Computed values

Within r²SCAN, hexagonal MnCuGa (P6₃/mmc) (+0.8% biaxial strain in the (11-20) plane) (remark: without LO-TO splitting) is found to have a maximum zone-center phonon frequency (no LO-TO splitting) of 268 cm⁻¹.
Pt4Zn6LiAu (I4/mmm) was studied in TM (remark: doubtful: it includes the strain energy of another functional's geometry), where its formation energy from the elements equals -0.48 eV per atom.
trigonal Zn₃LaAl₈ (P3m1) was studied in HSE, where its density of states within about 0.4 eV of the Fermi energy equals 0.386 states/eV per atom.
orthorhombic ZrGe (Cmcm) (+1.5% biaxial strain in the (001) plane) was studied in DFT-LDA, where its cell volume per atom equals 18.3 Å^3/atom.